DFT results

Compound	Symmetry	Case	Method	Remark	Result
hexagonal NiGe	P63/mmc, No. 194	on the lattice of NiSn	BEEF-vdW	without LO-TO splitting	ω_max(Γ) 207 1/cm
Zr3PdAu5Al3	Imm2	-	AM05	doubtful: it includes the strain energy of another functional's geometry	energy relative to the composition-weighted average of ZrAu2Al and ZrPd2Al in their Fm-3m forms -10.68 meV per atom
hexagonal AlRh6Si4	P-6m2, No. 187	-	PET-MAD-S 1.6 (machine-learned potential)	without LO-TO splitting	ω_max(Γ) 446 1/cm
tetragonal MgAuCu2	I4/mmm, No. 139	-	r2SCAN meta-GGA	-	intrinsic resistivity at 300 K 4.2 μΩ cm